Formula, Case, Method, Remark, Result
amorphous SiO2 with 4.1 OH per nm², "reaction O-H* + Ta(NMe2)5 → O-Ta(NMe2)4* + HNMe2 (Ta(NMe2)5 = pentakis(dimethylamido)tantalum) at a full inhibitor layer of bis(dimethylamino)dimethylsilane (bound by SiMe2(NMe2)2 + H* → SiC4H12N* + C2H7N; 2.1 per nm²), 1.45 nm² cell, gas at 10 Pa", transition-state theory on optB88-vdW//r2SCAN+rVV10, not checked against measurements; an unconfirmed saddle; one patch of a glass that a learned potential made; the slab has a lower form; with estimated vibrations, "log10 of the net rate per site in s⁻¹, ignoring competing reactions (150 °C) -9.5; log10 of the net rate per site in s⁻¹, ignoring competing reactions (250 °C) -8.8; log10 of the net rate per site in s⁻¹, ignoring competing reactions (350 °C) -8.3"
clean (0001) facet of Ru, "reaction HfCp(NMe2)3 → Hf(C5H5)(NMe2)2* + NMe2* (HfCp(NMe2)3 = (cyclopentadienyl)tris(dimethylamido)hafnium), A = 1.01 nm², P = 10 Pa", transition-state theory on rev-vdW-DF2//r2SCAN+rVV10, "this method missed its lab check on sticking probabilities; crowded by its periodic images; the product can fall back, so it assumes a further step that takes 1 s; with estimated vibrations", "log10 of the net rate per site in s⁻¹, ignoring competing reactions (150 °C) -6.7; log10 of the net rate per site in s⁻¹, ignoring competing reactions (250 °C) -5.5; log10 of the net rate per site in s⁻¹, ignoring competing reactions (350 °C) -4.7; log10 of the net rate per site in s⁻¹, ignoring competing reactions (450 °C) -4.9"
amorphous Al2O3 surface with an OH density of 7.2 nm⁻², "reaction O-H* + MoCl5 → O-MoCl4* + HCl at a full inhibitor layer of pivalic acid (bound by tBuCOOH + OH* → C5H9O2* + H2O; 3.6 per nm²), A = 1.11 nm², P = 10 Pa", transition-state theory on HSE06-D3(BJ)//r2SCAN+rVV10, "not checked against measurements; from a constrained structure, not a true saddle; one patch of a glass that a learned potential made; the final products' energy is unknown; the slab has a lower form; with estimated vibrations", "log10 of the net rate per site in s⁻¹, ignoring competing reactions (250 °C) -40.6; log10 of the net rate per site in s⁻¹, ignoring competing reactions (400 °C) -32.1; log10 of the net rate per site in s⁻¹, ignoring competing reactions (550 °C) -26.7"
a-Si3N4 with 4.3 NH2/nm² and 4.3 NH/nm², "reaction [C2F3O2]* + HfCl4 → Cl* + [C2F3O2]HfCl3 at a full inhibitor layer of CF3COOH (bound by CF3COOH + NH2* → C2O2F3* + NH3; 3.4 per nm²), less one molecule per cell,, A = 1.16 nm², P = 10 Pa", transition-state theory on rev-vdW-DF2//r2SCAN+rVV10, not checked against measurements; its edge-sharing tetrahedra may be unusually reactive; one patch of a glass that a learned potential made; the slab has a lower form; with estimated vibrations, "log10 of the net rate per site in s⁻¹, ignoring competing reactions (150 °C) -14.0; log10 of the net rate per site in s⁻¹, ignoring competing reactions (250 °C) -11.6; log10 of the net rate per site in s⁻¹, ignoring competing reactions (350 °C) -9.9"
amorphous HfO2 surface with an OH density of 6.7 nm⁻², "reaction [C2H3O2]* + HfCp2Me2 → Me* + [C2H3O2]Hf(C5H5)2Me* (HfCp2Me2 = bis(cyclopentadienyl)dimethylhafnium) at a full inhibitor layer of acetic acid (bound by AcOH + OH* → C2H3O2* + H2O; 6.7 per nm²), less one molecule per cell,, A = 1.19 nm², P = 10 Pa", transition-state theory on ωB97M-V//r2SCAN+rVV10, "not checked against measurements; an unconfirmed saddle; one patch of a glass that a learned potential made; the product can fall back, so it assumes a further step that takes 1 s; with estimated vibrations", "log10 of the net rate per site in s⁻¹, ignoring competing reactions (150 °C) -20.1; log10 of the net rate per site in s⁻¹, ignoring competing reactions (250 °C) -19.2; log10 of the net rate per site in s⁻¹, ignoring competing reactions (350 °C) -18.6"
"hydroxylated m-ZrO2(-111), bridging OH coverage 4.5 nm⁻²", "reaction O-H* + Hf(OtBu)4 → O-Hf(OtBu)3* + tBuOH (Hf(OtBu)4 = tetrakis(tert-butoxo)hafnium), A = 1.33 nm², P = 10 Pa", transition-state theory on ωB97M-V//r2SCAN+rVV10, r2SCAN+rVV10 missed its lab check on sticking probabilities; includes a rearrangement of the surface, "log10 of the net rate per site in s⁻¹, ignoring competing reactions (150 °C) 4.1; log10 of the net rate per site in s⁻¹, ignoring competing reactions (250 °C) 4.0; log10 of the net rate per site in s⁻¹, ignoring competing reactions (350 °C) 4.0; log10 of the net rate per site in s⁻¹, ignoring competing reactions (450 °C) 4.0"
clean (100)-oriented TiN surface, "reaction [C6H6N]* + Zr(NMe2)4 → NMe2* + [C6H6N]Zr(NMe2)3 (Zr(NMe2)4 = tetrakis(dimethylamido)zirconium) at a full inhibitor layer of aniline (bound by aniline → C6H6N* + ½ H2; 4.5 per nm²), A = 1.78 nm², P = 10 Pa", transition-state theory on optB88-vdW//r2SCAN+rVV10, "not checked against measurements; from a constrained structure, not a true saddle; its electronic state is in doubt; the final products' energy is unknown; with estimated vibrations", "log10 of the net rate per site in s⁻¹, ignoring competing reactions (150 °C) -48.2; log10 of the net rate per site in s⁻¹, ignoring competing reactions (250 °C) -40.4; log10 of the net rate per site in s⁻¹, ignoring competing reactions (350 °C) -35.2"
clean (110) facet of W, "reaction MoOCl4 → MoOCl3* + Cl* at a full inhibitor layer of acetic acid (bound by AcOH → C2H3O2* + ½ H2; 7.4 per nm²), A = 1.48 nm², P = 10 Pa", transition-state theory on rev-vdW-DF2//r2SCAN+rVV10, "not checked against measurements; each molecule is taken to wait as the bound ion; from a constrained structure, not a true saddle; the adsorbed precursor is ionized, so this holds only at about one per cell; the inhibitors move aside, over an unknown barrier; the product can fall back, so it assumes a further step that takes 1 s; the top may be a constrained point on the way into the layer; with estimated vibrations", "log10 of the net rate per site in s⁻¹, ignoring competing reactions (250 °C) -15.1; log10 of the net rate per site in s⁻¹, ignoring competing reactions (400 °C) -10.3; log10 of the net rate per site in s⁻¹, ignoring competing reactions (550 °C) -10.5"
bare Cu(111), "reaction [C4H10N]* + HfCl4 → Cl* + [C4H10N]HfCl3 at a full inhibitor layer of butylamine (bound by BuNH2 → C4H10N* + ½ H2; 6.1 per nm²), 1.48 nm² cell, gas at 10 Pa", transition-state theory on r2SCAN+rVV10, "not checked against measurements; from a constrained structure, not a true saddle; the final products' energy is unknown; with estimated vibrations", "log10 of the net rate per site in s⁻¹, ignoring competing reactions (150 °C) -25.0; log10 of the net rate per site in s⁻¹, ignoring competing reactions (250 °C) -20.2; log10 of the net rate per site in s⁻¹, ignoring competing reactions (350 °C) -16.9"
native copper oxide modeled as Cu2O(100) with 5.6 bridging OH nm⁻², "reaction O-H* + CoCp(CO)2 → O-Co(CO)2* + CpH (CoCp(CO)2 = dicarbonyl(cyclopentadienyl)cobalt), A = 1.43 nm², P = 10 Pa", transition-state theory on r2SCAN+rVV10, this method missed its lab check on sticking probabilities; a structure isn't fully relaxed; its electronic state is in doubt; with estimated vibrations, "log10 of the net rate per site in s⁻¹, ignoring competing reactions (150 °C) -10.2; log10 of the net rate per site in s⁻¹, ignoring competing reactions (250 °C) -8.3; log10 of the net rate per site in s⁻¹, ignoring competing reactions (350 °C) -7.1; log10 of the net rate per site in s⁻¹, ignoring competing reactions (450 °C) -6.3"
"silicon (100) surface, 2×1 dimer reconstruction, with one hydrogen atom on each dimer atom", "reaction PCl3 → PCl2* + Cl*, A = 1.18 nm², P = 10 Pa", transition-state theory on optB88-vdW//r2SCAN+rVV10, r2SCAN+rVV10 missed its lab check on sticking probabilities; with estimated vibrations, "log10 of the net rate per site in s⁻¹, ignoring competing reactions (150 °C) -14.0; log10 of the net rate per site in s⁻¹, ignoring competing reactions (250 °C) -11.4; log10 of the net rate per site in s⁻¹, ignoring competing reactions (350 °C) -9.5; log10 of the net rate per site in s⁻¹, ignoring competing reactions (450 °C) -8.2"
bare Mo(110), "reaction BuNH2 → C4H10N* + H* (by N-H scission; BuNH2 = butylamine), 1.12 nm² cell, gas at 10 Pa", transition-state theory on r2SCAN+rVV10, this method missed its lab check on sticking probabilities; assumes that the H is carried off; with estimated vibrations, "log10 of the net rate per site in s⁻¹, ignoring competing reactions (150 °C) 4.5; log10 of the net rate per site in s⁻¹, ignoring competing reactions (250 °C) 4.4; log10 of the net rate per site in s⁻¹, ignoring competing reactions (350 °C) 4.4; log10 of the net rate per site in s⁻¹, ignoring competing reactions (450 °C) 4.4"
amorphous TiO2 surface with an OH density of 4.1 nm⁻², "reaction O-H* + Hf(NMe2)4 → O-Hf(NMe2)3* + HNMe2 (Hf(NMe2)4 = tetrakis(dimethylamido)hafnium) at a full inhibitor layer of bis(dimethylamino)dimethylsilane (bound by SiMe2(NMe2)2 + H* → SiC4H12N* + C2H7N; 2.0 per nm²), A = 1.46 nm², P = 10 Pa", transition-state theory on optB88-vdW//r2SCAN+rVV10, "not checked against measurements; from a constrained structure, not a true saddle; one patch of a glass that a learned potential made; the true top may be higher; with estimated vibrations", "log10 of the net rate per site in s⁻¹, ignoring competing reactions (150 °C) -1.5; log10 of the net rate per site in s⁻¹, ignoring competing reactions (250 °C) -2.3; log10 of the net rate per site in s⁻¹, ignoring competing reactions (350 °C) -2.9"